{"compound": "monoclinic MgZnW2O8", "space_group": "P2, No. 3", "system": "+1% biaxial strain in the (001) plane", "method": "PBE", "electron effective mass [m₀]": 1.59}
{"compound": "calcite calcium carbonate", "space_group": "R-3c, No. 167", "method": "PBEsol", "static k value": 8.7, "experiment": "static permittivity = 8 (calcite)"}
{"compound": "cubic RuW7", "space_group": "Im-3m, No. 229", "method": "LDA", "cell volume per atom [Å³ per atom]": 15.2}
{"compound": "chalcopyrite BeGeP2", "system": "-1.5% uniaxial strain along [001]", "method": "PBEsol", "strain energy [meV atom⁻¹]": 1.579, "stress along the uniaxial loading direction (positive for tension) [GPa]": -1.862}
{"compound": "orthorhombic CaSrZr2O6", "space_group": "Cmmm, No. 65", "method": "rigid-ion Morse (force field)", "softest optical mode frequency at q = 0 (negative if unstable) [cm-1]": -45.41}
{"compound": "rhombohedral Zn2HfGeO6", "space_group": "R3, No. 146", "system": "at 4 GPa", "method": "r²SCAN", "remark": "doubtful", "direction-averaged hole mass mh (harmonic mean) [m₀]": 3.501}
{"compound": "spinel MgTi2O4", "method": "r²SCAN", "density of states within about 0.4 eV of the Fermi energy [states/eV per atom]": 0.437, "spin polarization near the Fermi level [%]": 77.34, "highest spin moment of any atom [μB]": 0.811}
{"compound": "InGaSSe", "space_group": "R3m", "method": "MACE-MPA-0+D3(BJ) (machine-learned potential)", "shear modulus (VRH average) [GPa]": 16.53, "VRH-averaged elastic modulus E [GPa]": 40.98, "elastic constant C11 [GPa]": 83.34, "elastic constant C12 [GPa]": 27.15, "elastic constant C13 [GPa]": 5.24, "elastic constant C33 [GPa]": 30.81}
{"compound": "CoTe2", "space_group": "P63/mmc", "method": "LDA", "E_form [eV/atom]": -0.04, "experiment": "CoTe2 (Pnnm): formation enthalpy = -19.5 kcal/mol (measured at 603-723 K, corrected to 298 K with estimated heat capacity change, emf cell)"}
{"compound": "rhombohedral BiAsCr2O6", "space_group": "R3, No. 146", "method": "PBE", "calculated bandgap [eV]": 0.32}
{"compound": "VMoSeTe3", "system": "2D form", "method": "WC", "remark": "doubtful", "E_vac − EF [eV]": 5.07}
{"compound": "cubic CoMoRuAu", "space_group": "F-43m, No. 216", "system": "at 2 GPa", "method": "PBE", "net magnetic moment μ [μB/atom]": 0.51}